1. silicon, $\mathrm{Au_{Si}}$-$\mathrm{Fe_{i}}$ pair, charge 0, spin 3/2, about Cs symmetry, nucleus: Au with 4 Si at 2.33 to 2.47 Å and 1 Fe at 2.56 Å, part of the defect, 2.56 Å from the atom with the most spin: HSE06 (remark: transition-metal guests' couplings missed their lab check) smallest-magnitude principal value of the ¹⁹⁷Au hyperfine tensor 2.31 MHz, ¹⁹⁷Au principal hyperfine coupling constant of intermediate magnitude 4.85 MHz, largest-magnitude principal value of the ¹⁹⁷Au hyperfine tensor 9.72 MHz, ¹⁹⁷Au isotropic hyperfine constant, core-polarization contribution 1.45 MHz
2. 3C-silicon carbide in F$\bar{4}$3m, $\mathrm{Au_{Si}}$ center, 3C polytype, charge +2, spin 1/2, about C3v symmetry, nucleus: Au with 4 C at 2.09 to 2.10 Å, part of the defect, 2.1 Å from the atom with the most spin: HSE06 (remark: transition-metal guests' couplings missed their lab check; the orbital term is left out, and may be large) smallest-magnitude principal value of the ¹⁹⁷Au hyperfine tensor -26.6 MHz, ¹⁹⁷Au principal hyperfine coupling constant of intermediate magnitude -98.6 MHz, largest-magnitude principal value of the ¹⁹⁷Au hyperfine tensor -98.6 MHz, ¹⁹⁷Au isotropic hyperfine constant, core-polarization contribution -12.6 MHz